Computed values

GGA-PBEsol run on CsI6LaRb2 [R3] (remark: doubtful) finished: direction-averaged hole mass mh (harmonic mean) = 5.704 m_e
r²SCAN run on At2Zn [I-42d] finished: direction-averaged hole mass mh (harmonic mean) = 0.518 m_e
AK13 run on As6B7N [R3] finished: direction-averaged hole mass mh (harmonic mean) = 0.344 m_e
TASK run on HfMg6O8 [Fm-3m] (remark: doubtful) finished: direction-averaged hole mass mh (harmonic mean) = 2.072 m_e
GGA-PBEsol run on Ca3Se2Te [P-3m1] finished: direction-averaged hole mass mh (harmonic mean) = 0.383 m_e, polycrystalline shear modulus in the Voigt-Reuss-Hill approximation = 31.09 GPa, VRH-averaged elastic modulus E = 76.61 GPa, elastic constant C11 = 86.44 GPa, elastic constant C12 = 24.52 GPa
BLYP+D3(BJ)-ATM run on Ba2H4Pt [I4/mmm] finished: direction-averaged hole mass mh (harmonic mean) = 1.136 m_e, polycrystalline shear modulus in the Voigt-Reuss-Hill approximation = 13.33 GPa, VRH-averaged elastic modulus E = 35.77 GPa, elastic constant C11 = 74.40 GPa, elastic constant C12 = 21.12 GPa
r2SCAN+D3(BJ) run on BaBiO6SrTa [Cm] finished: direction-averaged hole mass mh (harmonic mean) = 0.483 m_e
GGA-PBEsol run on Al4Sb2SnTe [I-42m] finished: direction-averaged hole mass mh (harmonic mean) = 0.178 m_e, highest Gamma-point phonon wavenumber of the calculated cell = 332.4 cm-1
GGA-PBEsol run on K3La3S3Se2Te [Cm] finished: direction-averaged hole mass mh (harmonic mean) = 0.729 m_e, polycrystalline shear modulus in the Voigt-Reuss-Hill approximation = 20.71 GPa, VRH-averaged elastic modulus E = 51.95 GPa, highest Gamma-point phonon wavenumber of the calculated cell = 221.8 cm-1, mixing enthalpy with respect to R3m KLaSSe and R3m KLaSTe = 4.161 meV atom⁻¹, νH = 0.254
GGA-PBEsol run on AsAu2PS8 [C2] (remark: doubtful) finished: direction-averaged hole mass mh (harmonic mean) = 1.205 m_e
r2SCAN+D3(BJ) run on BiO6Sr2Ta [C2/m] finished: direction-averaged hole mass mh (harmonic mean) = 0.492 m_e
r2SCAN+SOC run on Ag2S4TiZn [I-4] finished: direction-averaged hole mass mh (harmonic mean) = 1.072 m_e